Computed values

According to RPBE on rescaled r2SCAN geometries, a free-standing 0.46 nm thick (100) film of Nb3Al (Pm-3n) (3 atomic layers, both faces Al/Nb-terminated) (remark: not checked against measurements) has a formation energy per atom relative to the bulk compound at 0 K (chemical potential of excess atoms taken from aluminum metal) of 0.892 eV/atom and an excess energy normalised by nominal surface area (T = 0 K, extra atoms referred to aluminum metal) of 1.82 J m-2.